DFT results

formula, symmetry, system, functional, result
Ge1 Se1 Sn1 Te1(11-20) surface, "R3m, no. 160", 6.3 Å film, HSE06@PBE, calculated Eg 0.96 eV
Al1 C2 Ge1 Mo4, "Amm2, no. 38", -, r²SCAN, lattice parameter a 13.02 Å; b-axis lattice constant 3.069 Å; c 5.313 Å; theoretical density 7.938 g cm⁻³; mean NN distance 2.272 Å; average nearest-neighbor distance around Al (CN = 12) 2.933 Å
cesium rhodium selenide (CsRhSe2), "P-3m1, no. 164", "(11-20) facet, 7.7 Å film", HSE, CBM depth below vacuum 2.31 eV
barium magnesium phosphide (BaMg2P2), "I4/mmm, no. 139", "tellurium-for-phosphorus substitution (Te_P), 1 in 18", PET-OMat-S (machine-learned potential), energy of substitution -0.03 eV